[r2SCAN+rVV10] 2H-MoSe2 (P63/mmc), Na on Mo's site (remark: this charge state isn't settled): Bader charge of the Na atom in charge state -3 = 0.80 e